Simulation summary

formula; space group; system; method; remark; result
GdCu2In; Fm-3m; (110) surface, 7.0 Å film; PBEsol; -; "mean density of states in a window of roughly ±0.2 eV centred on EF 0.730 states/eV per atom; spin polarisation in the vicinity of the Fermi level -14.40 %; largest local magnetic moment (spin contribution) 7.011 μB"
SrPdNiSb2; P4/nmm; (100) surface, 6.8 Å film; LDA; -; mean density of states in a window of roughly ±0.2 eV centred on EF 0.811 states/eV per atom
SrCaGe; F-43m, no. 216; Lu_Ca, substitution level 1/8; r²SCAN; doubtful: the moment doesn't fit the electron count, so bands are partly filled on this k-mesh; "total magnetic moment per cell 0.778 μB; largest local magnetic moment (spin contribution) 0.031 μB"
(1 1 0) Hf2RhAu3 surface; P4mm, no. 99; film 4.9 angstroms in thickness; TM; -; workfunction 4.48 eV